Calculated properties

Calculations on AlAuSe2 [R-3m, No. 166] with PBEsol yield a theoretical band gap of 0.97 eV.

With PBEsol, we obtain for Ag2La2O5 [C2/m, No. 12] (at 4 GPa) a theoretical band gap of 0.00 eV.

With optB88-vdW, we obtain for ScFeO3 [Amm2] (remark: not the ground state) a theoretical band gap of 0.00 eV.

Calculations on HfO2 [Pbcn, No. 60] (on the lattice of TiO2) with rev-vdW-DF2 yield a theoretical band gap of 4.65 eV. Experimentally, unstrained HfO2 (phase not stated) has a band gap of 5.5 eV (approximate).

Calculations on BaGa2Pt2Sn4Sr [Amm2, No. 38] with r²SCAN+rVV10 yield a theoretical band gap of 0.00 eV.

With HSE06, we obtain for AsIn [P42/mnm, No. 136] a theoretical band gap of 0.55 eV. Experiment gives AsIn (F-43m) a band gap of 0.35 eV (298 K).

With HSE06, we obtain for Ir2Rh [I4/mmm, No. 139] a theoretical band gap of 0.00 eV.

Calculations on La2O7Zr2 [C2/m, No. 12] with HSE06 yield a theoretical band gap of 5.66 eV.

With HSE06, we obtain for AlAsGa4N4 [Imm2, No. 44] a theoretical band gap of 0.00 eV.

With optPBE-vdW, we obtain for BaSr3Ni4Si4 [I4mm] (+2.25% biaxial strain in the (100) plane) a theoretical band gap of 0.00 eV.

With HSE06, we obtain for AlSnTa6 [Pm-3, No. 200] a theoretical band gap of 0.00 eV.

Calculations on HgSeSn [Cmme, No. 67] (+2% biaxial strain in the (001) plane) with HISS+SOC yield a theoretical band gap of 0.00 eV.

With HSE06, we obtain for AlInSe3SrTe [Aem2, No. 39] a theoretical band gap of 2.13 eV.

With HSE06, we obtain for Al2N3Sc [I-4m2, No. 119] (at 10 GPa) a theoretical band gap of 3.63 eV.

With LDA, we obtain for Ba3La4O9 [R3, No. 146] a theoretical band gap of 2.76 eV.

With HSE06, we obtain for Co2In3Mn [Cmmm, No. 65] (remark: doubtful: the cell isn't fully relaxed) a theoretical band gap of 0.00 eV.

With HSE06, we obtain for AuCdCuGeTe4 [I-4, No. 82] (on the lattice of CuAuCdSiTe4) a theoretical band gap of 0.41 eV.

With MN12-SX, we obtain for Al4As2GaP3 [R3m, No. 160] a theoretical band gap of 1.79 eV.

With LDA, we obtain for ScAlN2 [P3m1] a theoretical band gap of 3.26 eV.

With HSE06, we obtain for HfPt2Si2 [I4/mmm, No. 139] a theoretical band gap of 0.00 eV.

Calculations on Rh2Sc2Zn [Immm, No. 71] with PBEsol+DMFT yield a theoretical band gap of 0.00 eV.

Calculations on TiAgB [Cmcm] (+1.2% biaxial strain in the (100) plane) with r2SCAN yield a theoretical band gap of 0.00 eV.

Calculations on CdI2-type I2V [P-3m1, No. 164] (+1.5% uniaxial strain along [1-100]) with PBEsol+DMFT yield a theoretical band gap of 2.54 eV.

With PBEsol, we obtain for CsRbGeBr4 [I4mm] a theoretical band gap of 1.05 eV.

With HSEsol, we obtain for As2RbTa [I-42d, No. 122] a theoretical band gap of 0.68 eV.

With r2SCAN, we obtain for ScGa2N3 [Imm2] a theoretical band gap of 2.81 eV.

With PBEsol, we obtain for PbSeSnTe [P21/m, No. 11] (+1.2% shear strain between [100] and [010]) (remark: doubtful: the gap is so narrow that the bands may be crossed or inverted) a theoretical band gap of 0.05 eV.

Calculations on Hf2TiNi [P4mm] with PBEsol yield a theoretical band gap of 0.00 eV.

With HSE06, we obtain for Ga3InN3Sb [P3m1, No. 156] a theoretical band gap of 0.00 eV.

With HSE06, we obtain for CaO6V2 [C2/m, No. 12] (-3% biaxial strain in the (001) plane) a theoretical band gap of 4.57 eV.

With DD-PBE0, we obtain for Al2GaN4Sc [P-42m, No. 111] (+1% biaxial strain in the (001) plane) a theoretical band gap of 4.33 eV.

With HSE06+D3(BJ), we obtain for SeTe2 [R3m, No. 160] (+1.2% biaxial strain in the (0001) plane) a theoretical band gap of 0.63 eV.